DFT results

formula	case	theory	average length of the stretching bonds [angstrom]	Cartesian harmonic force constant k coupling the two atoms along their bond [eV/Å²]	contrib. of named motion to band [%]
α-cristobalite SiO2(101) with 4.9 single silanols per nm²	band of the N-C stretch of CH2 bonded to C and N (mixed with the N-C stretch of CH3 bonded to N; one mode per cell) at the reacting site before the step O-Hf(NEtMe)(OH)2* + H2O → O-Hf(OH)3* + HNEtMe (earlier: Hf(NEtMe)4 binds at O-H and loses NEtMe as HNEtMe, then H2O replaces the grafted group's NEtMe with OH, releasing HNEtMe (twice)), 1.6 nm² cell	r²SCAN+rVV10	1.457	18.8	39